Calculated properties

formula; symmetry; functional; result; measured
SeF6; R-3; r²SCAN+rVV10; "density 3.57 g/cm³; energy above competing phases -464 meV/atom; cohesive energy 2.95 eV/atom"; -
GaRh5Zr2; P4/mmm, #123; r2SCAN meta-GGA; "density 10.44 g/cm³; energy above competing phases 33 meV/atom; cohesive energy 6.05 eV/atom; states at Fermi level 0.53 per eV per atom"; -
Ti2Hf2C3; C2/m, #12; r2SCAN meta-GGA; "density 8.91 g/cm³; energy above competing phases 13 meV/atom; cohesive energy 7.38 eV/atom; states at Fermi level 0.34 per eV per atom"; -
IrSrO4; C2/c, #15; r2SCAN meta-GGA; "density 6.32 g/cm³; energy above competing phases 22 meV/atom; cohesive energy 5.00 eV/atom"; -
KRbS; Pnma, #62; r2SCAN meta-GGA; "density 2.67 g/cm³; energy above competing phases -8 meV/atom; cohesive energy 2.76 eV/atom"; -
Ga2Se5; C2, #5; vdW-DF3-opt2; density 5.15 g/cm³; -
CuZn2GaTe4; I-42m; r2SCAN meta-GGA; "density 5.76 g/cm³; energy above competing phases 5 meV/atom; cohesive energy 2.80 eV/atom"; -
double perovskite ReLa2LiO6; -; r2SCAN meta-GGA; "density 7.53 g/cm³; energy above competing phases 35 meV/atom; cohesive energy 6.26 eV/atom"; -
InBiO4; P2/c, #13; r²SCAN+rVV10; "density 8.28 g/cm³; energy above competing phases 21 meV/atom; cohesive energy 4.10 eV/atom"; -
CrTiC2; P6_3/mmc, #194; r2SCAN meta-GGA; "density 5.65 g/cm³; energy above competing phases 60 meV/atom; cohesive energy 6.28 eV/atom; states at Fermi level 0.08 per eV per atom"; -
OsLa2; Pnma, #62; r2SCAN meta-GGA; "density 9.36 g/cm³; energy above competing phases 7 meV/atom; cohesive energy 5.51 eV/atom; states at Fermi level 0.61 per eV per atom"; -
SnIn2ZnN4; I-42m, #121; r2SCAN meta-GGA; "density 6.71 g/cm³; energy above competing phases 20 meV/atom; cohesive energy 3.66 eV/atom"; -
BiSb; R3m, #160; r²SCAN+rVV10; "density 8.28 g/cm³; energy above competing phases -8 meV/atom; cohesive energy 2.69 eV/atom"; BiSb (R-3m): density = 8.392 g/cm³ (284.15 K, specific gravity of Bi-Sb alloy)
Ir2La6O; P2_1/c, #14; r2SCAN meta-GGA; "density 8.21 g/cm³; energy above competing phases 30 meV/atom; cohesive energy 5.65 eV/atom; states at Fermi level 0.74 per eV per atom"; -
GaFe3Si2; P6/mmm, #191; r2SCAN meta-GGA; "density 6.01 g/cm³; energy above competing phases 15 meV/atom; cohesive energy 4.57 eV/atom; states at Fermi level 0.26 per eV per atom"; -
YRh2; Fd-3m; r2SCAN meta-GGA; "density 9.29 g/cm³; energy above competing phases -84 meV/atom; cohesive energy 5.77 eV/atom; states at Fermi level 0.48 per eV per atom"; -